DFT results

r2SCAN gives Cu3AgO4 (Pmmm) (remark: doubtful: the average over energy may be far from the value at the Fermi level itself, and can even change the other way) a near-Fermi-level density of states (DOS, window half-width ≈ 0.4 eV) of 0.524 states/eV per atom.